We ran PBEsol on wurtzite GaN doped with 33.3% Lu on the cation sites (ε = 0% (biaxial), (0001) film, Ga₃₂Lu₁₆N₄₈ SQS supercell, collective wurtzite-to-wurtzite inversion via the layered-hexagonal geometry) (remark: the same calculation in r2SCAN+rVV10 missed its lab check; real films switch at far lower fields) and found that its ideal coercive field from the steepest point of the switching energy profile, forward is 26.4 MV/cm and its backward-switching intrinsic Ec, from the steepest gradient of the energy–polarization path is 26.5 MV/cm.

We ran r2SCAN on Zn-Si co-doped wurtzite AlN with 16.7% Zn and 16.7% Si on the cation sites (ε = +3% (biaxial), (0001) film, Al₃₂Zn₈Si₈N₄₈ SQS supercell, collective wurtzite-to-wurtzite inversion via the layered-hexagonal geometry) (remark: the same calculation in r2SCAN+rVV10 missed its lab check; real films switch at far lower fields) and found that its ideal coercive field from the steepest point of the switching energy profile, forward is 32.0 MV/cm and its backward-switching intrinsic Ec, from the steepest gradient of the energy–polarization path is 32.1 MV/cm.

When polar orthorhombic (Pca21) ZrO2 with Ba on 6.25% of the cation sites and compensating vacancies on 3.12% of the O sites ((111) film at -2% biaxial strain, one quasi-random Zr30Ba2O62 cell, uniform polarization reversal with oxygen crossing the cation planes, through Pbcm) is calculated with LDA (remark: the same calculation in r2SCAN+rVV10 missed its lab check; real films switch at far lower fields), the ideal coercive field from the steepest point of the switching energy profile, forward is 14.0 MV/cm and the backward-switching intrinsic Ec, from the steepest gradient of the energy–polarization path is 16.5 MV/cm.

When ZrO₂ (polar orthorhombic, No. 29) doped with Sc on 3.12% of cation sites and H on 1.56% of anion sites (fully relaxed, one Zr₃₁ScO₆₃H SQS, uniform switching through the tetragonal P4_2/nmc structure) is calculated with r2SCAN+rVV10 (remark: this method missed its lab check; real films switch at far lower fields), the ideal coercive field from the steepest point of the switching energy profile, forward is 10.7 MV/cm and the backward-switching intrinsic Ec, from the steepest gradient of the energy–polarization path is 10.2 MV/cm.

We ran PBEsol on Pca2₁ ZrO₂ with Y on 6.25% and Mo on 3.12% of the cation sites (no applied stress, Zr₂₉Y₂MoO₆₄ quasirandom supercell (one configuration), homogeneous reversal via polar-spacer layer interchange) (remark: the same calculation in r2SCAN+rVV10 missed its lab check; real films switch at far lower fields) and found that its ideal coercive field from the steepest point of the switching energy profile, forward is 7.8 MV/cm and its backward-switching intrinsic Ec, from the steepest gradient of the energy–polarization path is 8.0 MV/cm.

When Zr-substituted wurtzite AlN (cation-site fraction 6.25%) with compensating cation vacancies (cation-site fraction 2.08%) (ε = -2% (biaxial), (0001) film, Al₄₄Zr₃N₄₈ SQS supercell, collective wurtzite-to-wurtzite inversion via the layered-hexagonal geometry) is calculated with r2SCAN+rVV10 (remark: this method missed its lab check; real films switch at far lower fields), the ideal coercive field from the steepest point of the switching energy profile, forward is 38.5 MV/cm and the backward-switching intrinsic Ec, from the steepest gradient of the energy–polarization path is 38.6 MV/cm.

When Ca-Ti co-doped wurtzite AlN with 16.7% Ca and 16.7% Ti on the cation sites (ε = -1% (biaxial), (0001) film, Al₃₂Ca₈Ti₈N₄₈ SQS supercell, collective wurtzite-to-wurtzite inversion via the layered-hexagonal geometry) is calculated with LDA (remark: the same calculation in r2SCAN+rVV10 missed its lab check; real films switch at far lower fields), the ideal coercive field from the steepest point of the switching energy profile, forward is 33.4 MV/cm and the backward-switching intrinsic Ec, from the steepest gradient of the energy–polarization path is 32.0 MV/cm.

When polar orthorhombic (Pca21) Hf0.75Zr0.25O2 with Al on 6.25% of the cation sites and compensating vacancies on 1.56% of the O sites (stress-free, one quasi-random Hf23Zr7Al2O63 cell, uniform polarization reversal with the polar and spacer layers swapping roles) is calculated with LDA (remark: the same calculation in r2SCAN+rVV10 missed its lab check; real films switch at far lower fields), the ideal coercive field from the steepest point of the switching energy profile, forward is 9.3 MV/cm and the backward-switching intrinsic Ec, from the steepest gradient of the energy–polarization path is 6.9 MV/cm.